DFT results

cubic Laves phase HfZn2 / LDA / formation energy: -0.31 eV atom⁻¹